DFT results

With GGA-PBEsol, we obtain for Nb2Fe3Co (R-3m, #166) a calculated band gap of 0.0 eV. With rev-vdW-DF2, we obtain for LaHAt2 (R3m, #160) (on the lattice of LaFAt2) a single-crystal elastic constant C33 of 19.87 GPa, a single-crystal elastic constant C44 of 5.13 GPa and a ν_VRH of 0.225. Calculations on PbHgZnTe3 (I4mm) with r²SCAN yield a volume per atom of 29 Å³/atom. With MACE-MPA-0 (machine-learned potential), we obtain for FeRh4ZnSn2 (P4/mmm, #123) (remark: not the ground state) a single-crystal elastic constant C44 of 84.79 GPa, a ν_VRH of 0.398, a longitudinal wave speed cL in a polycrystal of 4.598 km/s, a vt (polycrystal) of 1.891 km/s and a Debye temperature from elastic wave velocities of 256.3 K.